Computed values

amorphous InGaZnO4, O atom (of a hydroxyl; neighbours Zn at 1.96 Å (which has 4 O), Ga at 2.01 Å (4 O); H at 0.980 Å; 0.98 Å from the defect) at interstitial H (charge -1; as a hydroxyl; nearest metals Ga at 2.6 Å, Zn at 2.6 Å, Zn at 2.7 Å, In at 3.0 Å and Ga at 3.2 Å) / DFT (r2SCAN) (remark: such values missed their lab check; a learned potential made the glass; it may ionize in a larger cell; metals trap two of the electrons, and in HSE06 such forms are almost never as stable as charge +1; includes a lasting rearrangement of the glass) / ¹⁷O quadrupole coupling C_Q (eQV_zz/h) 6.41 MHz / quadrupolar asymmetry parameter ηQ 0.80